crystal, symmetry, system, theory, remark, result
Ti3Cu2Au2, "I4/mmm, no. 139", Mössbauer hyperfine parameters of 197Au, r²SCAN, -, quadrupole splitting ΔE_Q of Au -1.80 mm/s; principal EFG component V_zz at the Au site -16.9 ×10²¹ V/m²; EFG asymmetry parameter η at the Au site 0.00
Ba5SrO6, C2/m, "F on O's site, site 8j at 0.24 0.34 0.74, in the growth that favours it most", r2SCAN with HSE06 band edges, further charges may be stable, defect formation energy at the valence band maximum (q = 0) 0.31 eV
"a-Zr-Cu-Ti (33 at.% Cu and 28 at.% Ti, balance Zr)", -, -, r²SCAN, a learned potential made the glass; the density missed its lab check, Young modulus 67.087 GPa; mean coordination by solid-angle shells 12.310; mean bond length by solid-angle shells 2.928 Å
Sc2CrRh9, "P4/mmm, no. 123", -, r2SCAN with spin–orbit coupling, -, m_L(Cr) with spins along the c direction 0.009 μB; Cr orbital moment for magnetization along the a axis 0.008 μB